Computed values

bixbyite In2O3 (space group Ia-3), Rh on In's site, charge +2, spin 1, on the In site with 6 O at a mean 2.18 Å, about Ci symmetry, nucleus: In with 6 O at 2.10 to 2.39 Å, 3.37 Å from the atom with the most spin, mean of 2 alike
functional: DD-PBE0 on HSE06 geometries
remark: the isotropic part lacks core polarization
indium-115 isotropic HFC constant: -2.14 MHz
¹¹⁵In dipolar hyperfine coupling T (A∥ = A_iso + 2T): 3.27 MHz